* spinel ZnSc2S4: PBEsol, with the gap widened to HSE06's high-frequency dielectric constant with the band gap corrected to the HSE06 value 6.5, static permittivity εs (HSE06-corrected band gap) 16.8
* ZnBeTe2 (P-4m2): PBEsol, with the gap widened to HSE06's high-frequency dielectric constant with the band gap corrected to the HSE06 value 7.1, static permittivity εs (HSE06-corrected band gap) 9.2